Calculated properties

α-cristobalite SiO2(101) surface with 4.9 single silanol groups/nm², reaction O-SiH2I* + NH2 → O-SiHI* + NH3 (hydrogen abstraction by a radical; following O-H* + SiH2I2 → O-SiH2I* + HI; the grafted Si is bonded to one O of the surface), simulation box cross-sectional area: 1.63 nm2 | HSE06-D3(BJ)//r²SCAN+rVV10 with a CCSD(T) cluster correction (remark: not checked against measurements; depends by tenths of an eV on whether the radical is hydrogen-bonded; depends on whether the radical takes a hydrogen bond) | Ea (from the adsorbed state) 0.29 eV | TS energy relative to isolated reactants -0.30 eV | activation barrier for the reverse reaction, starting from the adsorbed products 1.17 eV | overall Ea (max. rise from any state to a later state, incl. desorption) 0.64 eV